Computed values

| formula | system | functional | remark | solute segregation energy to the energetically preferred site from a substitutional site in bulk TiSi2 (negative if bound) [eV] |
|---|---|---|---|---|
| Ru substitution for Si at the (011) TB of C54 TiSi2 | one solute atom per 1.13 nm², with a the shortest axis and c the longest | PBEsol | not checked against measurements | -0.58 |